DFT results

orthorhombic Mo1 W1 (space group Cmme, no. 67), (110) surface plane, 9.0 Å film / DFT (PBEsol) / mean nearest-neighbour (NN) spacing 2.577 angstrom / extent of the slab's atomic coordinates along the surface normal 7.345 angstrom / shortest nearest-neighbor distance 2.486 angstrom
rhombohedral C1 N1 Ti2 (space group R-3m, no. 166), (10-10) surface plane, 4.3 Å film / DFT (PBEsol) / surface formation energy 4.1 J/m^2
GeO2 (space group P43212), (001) surface, 5.5 Å film / DFT (PBE) / mean nearest-neighbour (NN) spacing 1.732 angstrom / extent of the slab's atomic coordinates along the surface normal 5.253 angstrom / shortest nearest-neighbor distance 1.662 angstrom
tetragonal Ca1 Ge2 Pd2 (space group I4/mmm, no. 139) / DFT-LDA / electronic density of states near the Fermi level (within about 0.2 eV) 0.536 states/eV per atom
monoclinic Al5 Fe2 Ni3 (space group C2/m, no. 12), (010) surface plane, 7.9 Å film / DFT (PBEsol) (remark: doubtful) / mean nearest-neighbour (NN) spacing 2.424 angstrom / extent of the slab's atomic coordinates along the surface normal 6.228 angstrom / shortest nearest-neighbor distance 2.389 angstrom
cubic Au1 Cd1 Mg2 (space group Fm-3m, no. 225), (110) surface plane, 4.7 Å film / RPBE / electronic density of states near the Fermi level (within about 0.2 eV) 0.384 states/eV per atom
trigonal Al1 In1 N2 (space group P3m1, no. 156), (11-20) surface plane, 8.3 Å film / DFT (PBEsol) / calculated Eg (direct) 1.013 eV [expt.: Al0.5In0.5N (alloy, wurtzite, P63mc): optical gap = 2.56 eV (film, sputtered on sapphire, degenerate n-type 10^20-10^21 cm-3, Burstein-Moss shifted)]
monoclinic Al3 As5 In3 Sb1 (space group Cm, no. 8) / HSEsol / calculated widest DOS gap near the Fermi level EF 1.036 eV / calculated highest occupied to lowest unoccupied eigenvalue gap 1.036 eV